We ran WC on cubic SrHfO3 (Pm-3m) (at 2 GPa) and found that its conduction-band effective mass is 0.47 m_0.
When CdHgBr4 (P-4m2) is calculated with PBE+D3(BJ), the conduction-band effective mass is 0.29 m_0.
When ScSr$_2$TaO$_6$ (Pmm2) is calculated with GGA-PBE (remark: doubtful), the conduction-band effective mass is 0.56 m_0.
When BaSnO$_2$ (R3m) is calculated with GGA-PBEsol, the conduction-band effective mass is 1.14 m_0.